Simulation summary

Ag2Al (C2/c) by GGA-PBEsol → volume per atom 16.1 Å³ per atom
Sc4 Se1 Te4 (110) surface (C2/m), 15.1 Å thick layer by r²SCAN → specific surface energy 0.97 J/m2
Ba1 Sc1 Si1 (101) surface (P4/nmm), 8.0 Å thick layer by r²SCAN → work function 3.37 eV
Hf1 Pt7 (100) surface (I4/mmm), 5.9 Å thick layer by r²SCAN+SOC → work function 5.22 eV
LaFeO₃ (lanthanum ferrite) (Pnma), As_O defect (5-fold site), substitution level 1/24 by r²SCAN → DOS within ~0.4 eV of E_F 0.152 states/eV per atom, DOS spin polarization near E_F -27.27 %, total magnetization of the cell 38.77 Bohr magnetons, maximum local spin moment 4.044 Bohr magnetons
GaO (Immm), (100) surface, 9.8 Å film by HISS → calculated band-gap energy 2.44 eV
In7PAs4Sb2 (R3m), neutral In-on-As antisite (site 4 of 4), 42-atom cell by r²SCAN → average nearest-neighbor outward relaxation at the defect site 0.099 Å, maximum atomic displacement in the host lattice 0.139 Å
Se1 Sr6 Te5 (C2/m), V_Sr⁰ defect (site 1 of 2), simulation box of 36 atoms by HSE (remark: doubtful: the moment doesn't fit the electron count, so bands are partly filled on this k-mesh) → calculated widest gap in the density of states around E_F 2.409 eV, calculated ε(lowest unoccupied) − ε(highest occupied) 0.000 eV, total magnetization of the cell 1.609 Bohr magnetons, maximum local spin moment 0.275 Bohr magnetons
Ga1 Hf2 Nb1 (110) surface (P4/mmm), 12.1 Å thick layer by r²SCAN → work function 4.39 eV
Co2 Ge2 Pd1 (100) surface (P4/mbm), 6.8 Å thick layer by GGA-PBEsol → work function 4.88 eV
Co2 Ir1 Pt1 (P4/nmm) by HSE (remark: doubtful: it includes the strain energy of another functional's geometry) → E_f -0.08 eV/atom
La6 Rh1 Zn2 (P6̄2m) by AM05 → DOS within ~0.4 eV of E_F 1.312 states/eV per atom
Cd1 Mg1 S2 (010) surface (Pmc2₁), 7.0 Å thick layer by HISS → VBM depth below vacuum 7.41 eV
SbVO4 (I41md), neutral O vacancy (next to 1 Sb and 2 V), 24-atom cell by GGA-PBEsol (remark: doubtful: the moment doesn't fit the electron count, so bands are partly filled on this k-mesh) → DOS within ~0.4 eV of E_F 0.353 states/eV per atom, DOS spin polarization near E_F 72.71 %, total magnetization of the cell 6.276 Bohr magnetons, maximum local spin moment 1.483 Bohr magnetons
MgMnZn6 (Amm2), (010) surface, 4.1 Å film by AM05 → magnetic moment per atom 0.41 μ_B/atom
Ce6 Co1 Sn2 (P6̄2m) by AM05+SOC (remark: doubtful) → magnetic moment per atom 0.06 μ_B/atom